At the r2SCAN+rVV10 shifted to the HSE06 gap level, NaHg₂InBr₄ (space group #1) shows an index of refraction at 589 nm for light polarized almost perpendicular to the ac-plane of 2.08, a principal index of refraction at λ = 589 nm with vibration direction 31° from c of 2.13 and an index of refraction at 589 nm along a principal axis tilted 6° from a of 2.24.
According to r2SCAN+rVV10, Na2SrAg2Sb2 (space group R-3m) has an E_above_hull of 13 meV per atom, an E_coh of 2.90 eV atom⁻¹, a crystal density of 5.39 g/cm³ and a formation enthalpy with spin-orbit coupling of -0.599 eV atom⁻¹.
At the r2SCAN level, BaRh₂SnSb (space group #129) shows an E_form of -0.72 eV atom⁻¹.
At the r2SCAN level, ScCoIrAl (space group F-43m) shows a R at λ = 450 nm of 39 %, a R at λ = 550 nm of 46 %, a R at λ = 633 nm of 46 % and a R at λ = 650 nm of 47 %.
At the r2SCAN+U level, MgZnNiTi₃O₉ (space group #143) shows a zinc 3d occupation number per atom of 9.9, a VBM-referenced center of mass of the occupied Zn 3d partial DOS of -4.20 eV, a nickel 3d occupation number per atom of 8.2, a VBM-referenced center of mass of the occupied Ni 3d partial DOS of -2.36 eV, a titanium 3d occupation number per atom of 1.9 and a VBM-referenced center of mass of the occupied Ti 3d partial DOS of -3.10 eV.
According to r2SCAN, Y5Al2Bi (space group I4/mcm) has an unscreened Drude plasma energy of 1.95 eV, a first (lowest) plasmon energy of 13.21 eV, a negative of the ratio of the real to the imaginary part of the permittivity at 633 nm of 0.14, a solar absorptance of an opaque sample of 48 %, a visible light transmission (VLT) through a 10 nm film of 37 % and a spectral width of the hyperbolic regime of 0.00 eV.
According to r2SCAN, W₂NiPt₈ (space group #12) has a density of electronic states at ε_F of 0.84 per eV per atom.
At the r2SCAN+rVV10 level, Li₂SrPbBr₆ (space group #146) shows a calculated minimum vertical band gap in the presence of SOC of 3.40 eV.
According to r2SCAN, SrCuSi3 (space group I4mm) has a ρλ figure of merit along the worst transport axis of 69.6 ×10⁻¹⁶ Ω m².
According to r2SCAN+U, BaLa₇Mn₈O₂₄ (space group #221) has a magnetic moment of 0.78 μB per atom.
According to r2SCAN+rVV10 shifted to the HSE06 gap, AgPuBr4 (space group C2/m) has a direct-transition absorption onset at α = 1 × 10⁴ cm⁻¹ of 3.20 eV, a calculated absorption onset energy minus bandgap of 0.40 eV, a direct-transition absorption onset at α = 10 × 10⁴ cm⁻¹ of 5.18 eV, a linear absorption coefficient (direct transitions, 589 nm) of 0.00 per μm and an ideal solar cell efficiency for a 0.5 μm thick absorber with direct absorption only of 2.9 %.
At the r2SCAN level, Sr₃Zn₉Ga₂ (space group #71) shows an E_form of -0.24 eV atom⁻¹.
According to r2SCAN, BaEuZn2O2Se2 (space group P3m1) has a site-resolved magnetic moment (Eu) of 6.66 Bohr magnetons.
According to r2SCAN, AgAu₅Zn₆ (space group #65) has a lightness (L*) of 85, a colour parameter a* of 4, a b* (CIELAB color) of 1 and a metric chroma C*_ab of 4.
At the r2SCAN shifted to the HSE06 gap level, LaCeCu₂O₂Se₂ (space group #99) shows an ordinary-ray index of refraction at a wavelength of 589 nm of 2.54 and a refractive index n_c at 589 nm of 2.45.
At the r2SCAN level, Tl₂ThU₃O₁₂ (space group #166) shows a V_zz(Tl) of -4.22 ×10²¹ V/m², an asymmetry parameter of the electric field gradient at Tl of 0.00, a V_zz(Th) of -0.179 ×10²¹ V/m², an asymmetry parameter of the electric field gradient at Th of 0.00, a magnitude of C_Q(Th) of 13.5 MHz and a highest Th NQR frequency of 4.04 MHz.
At the r2SCAN level, CaRh₄In₈ (space group #139) shows an average volume per atom of 19.7 Å³/atom.
At the r2SCAN shifted to the HSE06 gap+SOC level, C₄H₁₀Bi (space group #14) shows a direct-transition absorption onset at α = 1 × 10⁴ cm⁻¹ of 2.92 eV, a calculated absorption onset energy minus bandgap of 0.00 eV, a direct-transition absorption onset at α = 10 × 10⁴ cm⁻¹ of 3.17 eV, a linear absorption coefficient (direct transitions, 589 nm) of 0.00 per μm and an ideal solar cell efficiency for a 0.5 μm thick absorber with direct absorption only of 5.5 %.
At the r2SCAN+U level, SrBiFeTiO₆ (space group #146) shows a m_n* parallel to the (001) plane of 6.3 mₑ and an electron mass parallel to the c-axis of 14 mₑ.
According to r2SCAN, Y₃Cu₄Si₄ (space group #71) has a density of electronic states at ε_F of 0.42 per eV per atom.
According to r2SCAN, GaSb3(PO4)6 (space group R3) has a C11 of 139 GPa, a C12 of 18.3 GPa, a C13 of 53.6 GPa, a C33 of 120 GPa, a C44 of 59.1 GPa and a C14 of -8.1 GPa.
At the r2SCAN level, famatinite Cu₃SbS₄ shows a mean Cu Bader volume of 13.6 Å3, a mean Sb Bader volume of 20.4 Å3 and a mean S Bader volume of 23.4 Å3.
According to r2SCAN+SOC, La₂GeWO₈ (space group #82) has a VB spin splitting of 19 meV, a conduction-electron spin splitting of 4 meV and a spin-splitting coefficient α for conduction electrons of 0.09 eV Å.
At the r2SCAN level, ScTi₃ (space group #25) shows a V_zz(Sc) of -2.33 ×10²¹ V/m², an asymmetry parameter of the electric field gradient at Sc of 0.67, a magnitude of C_Q(Sc) of 12.4 MHz and a highest Sc NQR frequency of 2.53 MHz.